Calculated properties

Compound, System, Theory, Remark, Result
Br-doped Σ3 (111)[1-10] symmetric tilt grain boundary of fcc Cu, area per solute atom of 0.66 nm², RPBE, the same calculation in r2SCAN missed its lab check, "E_seg at the most favorable segregation site, relative to a substitutional site in bulk Cu (negative if bound) 0.02 eV"
Ga at the coincidence interface of Cu(111) with β-Si3N4(0001), "substituting on the most compressed Cu site, one solute atom per 0.50 nm², matched at 9:1 surface cells, rotated by 0°, Si3N4 strained by -0.3% and -0.3%", r2SCAN, "not checked against measurements; an idealized interface, with no sites tried inside the Si3N4", energy of the segregated solute minus that of the solute on a substitutional site in bulk Cu 0.03 eV
Bi-segregated Cu(001)/TiN(001) coincidence interface, "Cu-site substitutional solute 1.3 Å off the interface plane, 1 solute per 0.83 nm², 13:9 surface-cell ratio, 33.7° in-plane rotation, TiN under 1.5% and 1.5% strain", r2SCAN, "not checked against measurements; an idealized interface, with no sites tried inside the TiN", energy of the segregated solute minus that of the solute on a substitutional site in bulk Cu -1.09 eV
"interfacial Re in the Cu(111)/Ta-TaN(0001) coincidence interface (Ta-terminated TaN, WC structure type)", "Γ = 1/0.66 atoms/nm², 4:3 interface supercell, twisted by 30°, TaN lattice strained -0.6% and -0.6%", r2SCAN, "not checked against measurements; an idealized interface, with no sites tried inside the TaN", "E_seg at the most favorable segregation site, relative to a substitutional site in bulk Cu (negative if bound) -1.37 eV"